[DFT-r2SCAN] Hf3Si2 in P4/mbm, Bi substituting for Si, 1 in 12: near-Fermi-level density of states (DOS, window half-width ≈ 0.4 eV) = 0.585 states/eV per atom